Crystal, Functional, Ir-C bond length in the transition state (breaking bond) [Å], "Rigid-slab imaginary frequency at the first-order saddle point, given as a positive number [cm^-1]", net Bader charge of the adsorbate at the transition state [e], Zero-point vibrational energy correction to the forward reaction barrier [eV]
IrCl(CO)* dissociation into IrCl* and CO* on Ir(111), rev-vdW-DF2, 2.63, 83, -0.23, -0.01